DFT results

Crystal	Case	Functional	C–H separation at the saddle point for the bond that breaks [angstrom]	Lower bound on the imaginary frequency of the transition state [cm^-1]
bare Cu(100)	reaction Ru(tmm)(CO)3 → C7H5O3Ru* + H* (by C-H scission; Ru(tmm)(CO)3 = tricarbonyl(trimethylenemethane)ruthenium), 1.01 nm² cell	r2SCAN+rVV10	1.81	805